First-principles data

Compound  Space group  System  Functional  Remark  Result
WHfBaN4(110) surface  P21/m  7.9 Å film  r²SCAN  -  calculated band gap 2.1 eV
Ga5Ta4Hf6Ge  C2/m  close pair  N12  doubtful: it includes the strain energy of another functional's geometry  interaction energy of the pair (negative for attraction) 0.025 eV